DFT results

the Boltzmann equation for a metal (r²SCAN, scaled by Ziman's formula, with PBEsol's spin-orbit correction) run on RuIr2 (P-3m1) finished: Ziman resistivity ρe-ph at T = 77 K (r²SCAN plus SOC correction, if any) = 1.10 uOhm cm
the Boltzmann equation for a metal (r²SCAN, scaled by Ziman's formula, with PBEsol's spin-orbit correction) run on HfCuSiAs (P4/nmm) finished: Ziman resistivity ρe-ph at T = 77 K (r²SCAN plus SOC correction, if any) = 1.88 uOhm cm
the Boltzmann equation for a metal (r²SCAN, scaled by Ziman's formula, with PBEsol's spin-orbit correction) run on ScSn2 (I41/amd) finished: Ziman resistivity ρe-ph at T = 77 K (r²SCAN plus SOC correction, if any) = 5.92 uOhm cm
the Boltzmann equation for a metal (r²SCAN, scaled by Ziman's formula, with PBEsol's spin-orbit correction) run on LuSn2 (Cmcm) finished: Ziman resistivity ρe-ph at T = 77 K (r²SCAN plus SOC correction, if any) = 3.93 uOhm cm